First-principles data

Compound; Space group; System; Functional; Remark; Surface energy σ [J/m2]
IrRh(100) surface; Pmmn; 12.1 Å thick film; hybrid DFT (HSE06); doubtful: it includes the strain energy of another functional's geometry; 3.04